Computed values

free-standing β-Ga$_{2}$O$_{3}$ (100) slab (C2/m phase) with 6 cation layers, indexed on a 12.2 × 3.0 × 5.8 Å cell, 2×1 cell, bare, doped with 1 Si for Ga and 1 N for O per 35 Å² cell, dopants in the outermost cation layer by r2SCAN+rVV10 (remark: not checked against measurements) -> shortest distance from Si to N 1.73 Å, mean change in the bond vectors far from the dopants 0.00 Å